Computed values

C5As4 in R3c, no. 161; rVV10; directionally averaged hole effective mass (harmonic mean): 0.849 m_e; Hill-averaged shear modulus G_H: 2.62 GPa; isotropic Young's modulus in the Voigt–Reuss–Hill (VRH) scheme: 7.15 GPa; elastic tensor component C11: 11.25 GPa; elastic tensor component C12: 8.54 GPa
calcium scandium oxide Ca3Sc4O9 in R-3, no. 148; EV93; directionally averaged hole effective mass (harmonic mean): 1.227 m_e
beryllium zinc sulfide BeZn3S4 in I-42m, no. 121; DFT (PBEsol); directionally averaged hole effective mass (harmonic mean): 0.419 m_e; Hill-averaged shear modulus G_H: 40.44 GPa; isotropic Young's modulus in the Voigt–Reuss–Hill (VRH) scheme: 104.4 GPa; elastic tensor component C11: 118.0 GPa; elastic tensor component C12: 65.89 GPa
CaRb2Br2I2 in I4/mmm, no. 139; DFT (PBEsol) (remark: doubtful); directionally averaged hole effective mass (harmonic mean): 1.566 m_e
KICl2 in P6_3/mmc, no. 194; DFT (r2SCAN); directionally averaged hole effective mass (harmonic mean): 1.927 m_e
Pb3Hf2TiO9 in P3m1; DFT (PBEsol); directionally averaged hole effective mass (harmonic mean): 0.704 m_e; Hill-averaged shear modulus G_H: 39.72 GPa; isotropic Young's modulus in the Voigt–Reuss–Hill (VRH) scheme: 108.9 GPa; elastic tensor component C11: 243.4 GPa; elastic tensor component C12: 118.5 GPa
Mg2In2S3Te2 in P-3m1; PBEsol+D3; directionally averaged hole effective mass (harmonic mean): 0.258 m_e
BeMg4S3Te2 in R3m; r2SCAN+D3(BJ); directionally averaged hole effective mass (harmonic mean): 0.516 m_e
WMoAgCs3O8 in P3m1, no. 156; rSCAN (remark: doubtful); directionally averaged hole effective mass (harmonic mean): 5.761 m_e
Ba3CdSn2O8 in Pm; hybrid DFT (HSE06); directionally averaged hole effective mass (harmonic mean): 2.268 m_e
MgP2O6 in C2/m, no. 12; HISS+SOC (remark: doubtful); directionally averaged hole effective mass (harmonic mean): 1.774 m_e
ordered BiSeI0.25Br0.75 in Cm, no. 8; HSE06+D3(BJ); directionally averaged hole effective mass (harmonic mean): 1.834 m_e; Hill-averaged shear modulus G_H: 12.18 GPa; isotropic Young's modulus in the Voigt–Reuss–Hill (VRH) scheme: 31.38 GPa; highest phonon frequency at q = 0 for the cell used in the calculation: 188.0 1/cm; BiSeI–BiSeBr mixing energy (P21/m endmembers as reference): 1.704 meV/atom; Hill-averaged Poisson ratio: 0.289
sodium zinc tin telluride Na2ZnSnTe4 in I-4, no. 82; DFT (r2SCAN); directionally averaged hole effective mass (harmonic mean): 0.453 m_e
cesium gallium fluoride Cs2GaF5 in P4/mmm, no. 123; DFT (r2SCAN); directionally averaged hole effective mass (harmonic mean): 4.853 m_e
Ga3InP3Sb in Amm2; mTASK; directionally averaged hole effective mass (harmonic mean): 0.178 m_e
Na2InScS4 in P-3m1; DFT (r2SCAN); directionally averaged hole effective mass (harmonic mean): 0.608 m_e
lithium silver bismuth fluoride Li2AgBiF6 in R3, no. 146; DFT (PBEsol) (remark: doubtful); directionally averaged hole effective mass (harmonic mean): 6.506 m_e
Sc5Y3N8 in R-3m; DFT (r2SCAN); directionally averaged hole effective mass (harmonic mean): 0.394 m_e
rubidium lithium thorium oxide Rb2Li2ThO4 in C2/m, no. 12; DFT (LDA) (remark: doubtful); directionally averaged hole effective mass (harmonic mean): 3.402 m_e
Be7MgS5Se3 in P3m1, no. 156; GAM; directionally averaged hole effective mass (harmonic mean): 0.566 m_e
ordered MgPbSe1.5Te0.5 in Cm, no. 8; DFT (PBEsol); directionally averaged hole effective mass (harmonic mean): 0.252 m_e; Hill-averaged shear modulus G_H: 21.25 GPa; isotropic Young's modulus in the Voigt–Reuss–Hill (VRH) scheme: 52.87 GPa; Hill-averaged Poisson ratio: 0.244; v_L (polycrystal): 3.075 km s⁻¹
strontium calcium selenide Sr2CaSe3 in P-3m1, no. 164; DFT (PBEsol); directionally averaged hole effective mass (harmonic mean): 0.390 m_e; Hill-averaged shear modulus G_H: 30.55 GPa; isotropic Young's modulus in the Voigt–Reuss–Hill (VRH) scheme: 75.43 GPa; elastic tensor component C11: 85.34 GPa; elastic tensor component C12: 24.49 GPa
Sr3Ti2SnO9 in P-3m1; r2SCAN+rVV10; directionally averaged hole effective mass (harmonic mean): 1.116 m_e
ordered Rb0.5Na0.5Mg0.75Zn0.25As in Fmm2, no. 42; rev-vdW-DF2 (remark: doubtful); directionally averaged hole effective mass (harmonic mean): 0.521 m_e
ordered Cd0.6Mg0.4Se0.2Te0.8 in I-4m2, no. 119; r2SCAN+rVV10; directionally averaged hole effective mass (harmonic mean): 0.334 m_e
ordered Ga0.25Al0.75P0.75Sb0.25 in Amm2, no. 38; BEEF-vdW; directionally averaged hole effective mass (harmonic mean): 0.203 m_e; Hill-averaged shear modulus G_H: 42.60 GPa; isotropic Young's modulus in the Voigt–Reuss–Hill (VRH) scheme: 106.4 GPa; Hill-averaged Poisson ratio: 0.248; Vickers hardness (empirical model): 6.433 GPa
Au2InAlS2Se2 in P1; TM; directionally averaged hole effective mass (harmonic mean): 1.189 m_e
AgMgAsO4 in Cmcm, no. 63; DFT (PBEsol) (remark: doubtful); directionally averaged hole effective mass (harmonic mean): 2.378 m_e
GeSi7C8 in P-4m2; optB88-vdW; directionally averaged hole effective mass (harmonic mean): 0.525 m_e
Cs2SiAsP in Ima2, no. 46; PBEsol+D3(BJ); directionally averaged hole effective mass (harmonic mean): 0.607 m_e; Cs2SiP2–Cs2SiAs2 mixing energy (Ibam endmembers as reference): 1.944 meV/atom
ordered CsLiSe0.5Te0.5 in P4mm, no. 99; DFT (PBEsol); directionally averaged hole effective mass (harmonic mean): 0.801 m_e; Hill-averaged shear modulus G_H: 11.20 GPa; isotropic Young's modulus in the Voigt–Reuss–Hill (VRH) scheme: 28.05 GPa; elastic tensor component C11: 36.64 GPa; elastic tensor component C12: 8.49 GPa
VAu3SSe3 in R3m, no. 160; PBEsol+U; directionally averaged hole effective mass (harmonic mean): 0.456 m_e